Task: estimate the HSE result for MoZn4 (Im-3m) (remark: doubtful).
Answer: lowest optical-branch frequency at the BZ center (negative for an imaginary mode) 35.99 cm-1

Task: estimate the EAM (force field) result for Al2Co (#123).
Answer: Debye temperature derived from elastic moduli 375.8 K

Task: estimate the r²SCAN result for AlLuO8Ta2 (#44).
Answer: lowest optical-branch frequency at the BZ center (negative for an imaginary mode) 56.03 cm-1, isotropic average of the lattice thermal conductivity tensor at room temperature 4.531 W/(m K) and directionally averaged lattice thermal conductivity at room temperature without isotope scattering 4.532 W/(m K)

Task: estimate the PET-OMat-S (machine-learned potential) result for Gd3MoO6 (#148).
Answer: single-crystal elastic constant C44 51.39 GPa, ν_VRH 0.330, longitudinal wave velocity of the polycrystalline aggregate 5.303 km s⁻¹, transverse wave speed cT in a polycrystalline solid 2.672 km s⁻¹ and Debye temperature derived from elastic moduli 360.8 K